First-principles data

HSE06 on r2SCAN geometries gives the O atom (of those within 4 Å) whose 1s level changes most at an O vacancy holding two H (charge 0) in amorphous In-Ga-Zn-O (In:Ga:Zn = 2:1:1) (remark: such values missed their lab check; a learned potential made the glass; some sites include a lasting rearrangement of the glass) an average magnitude of C_Q = e²qQ/h for ¹⁷O across 8 sites of 2.78 MHz, a ¹⁷O NMR quadrupolar coupling magnitude abs(C_Q), lowest of 8 sites of 1.58 MHz, an unsigned ¹⁷O QCC (C_Q), max. over 8 sites of 4.70 MHz and a standard deviation (1σ) of the magnitude of the ¹⁷O quadrupolar coupling constant C_Q over 8 sites of 0.99 MHz.